DFT results

Within B2GP-PLYP-D3(BJ)//ωB97X-D3(BJ), the gas-phase dissociative ionization e⁻ + Ti(NMe2)2 → Ti(NMe2) + NMe2⁺ + 2 e⁻ (remark: not checked against measurements; a ground state's spin is unsure; the ion is taken intact, though it has a lower isomer) is found to have a thermodynamic energy threshold E_thr at 0 K of 12.43 eV.